Simulation summary

rev-vdW-DF2 gives Al(N(CH3)2)3 adsorbed on Al/Sc-terminated Al3Sc(111) precovered with 2.0 acac per nm² (2.03 nm² cell, acac: acetylacetonate) (remark: the layer rearranges into a higher form than its reference, and a lower one may exist) a nearest-neighbour distance from adsorbate Al to surface Al of 2.70 Å, a shortest Al-Sc distance (adsorbate Al, surface Sc) of 2.98 Å, a shortest N-Sc distance (adsorbate N, surface Sc) of 2.41 Å, a shortest N-Al distance (adsorbate N, surface Al) of 2.07 Å, a max. Al-N bond length (adsorbate) of 1.96 Å and a max. C-N bond length (adsorbate) of 1.49 Å.
rev-vdW-DF2 predicts that Al(CH2CHCH2)(N(CH3)2) adsorbed on Al-terminated NiAl(100) has a nearest-neighbour distance from adsorbate Al to surface Al of 2.68 Å, a shortest Al-Ni distance (adsorbate Al, surface Ni) of 2.94 Å, a shortest C-Al distance (adsorbate C, surface Al) of 2.03 Å, a shortest N-Al distance (adsorbate N, surface Al) of 2.00 Å, an Al-C bond length of the adsorbed species of 1.98 Å and a longest C-C bond length in the adsorbate of 1.55 Å.
rev-vdW-DF2 predicts that AlH2(N(CH3)3) adsorbed on Al/Cu-terminated η2-CuAl(001) (axes b < c < a) has a nearest-neighbour distance from adsorbate Al to surface Al of 2.58 Å, a shortest Al-Cu distance (adsorbate Al, surface Cu) of 2.66 Å, a shortest H-Al distance (adsorbate H, surface Al) of 1.72 Å, an Al-N bond length of the adsorbed species of 2.10 Å, a max. C-N bond length (adsorbate) of 1.49 Å and a max. Al-H bond length (adsorbate) of 1.83 Å.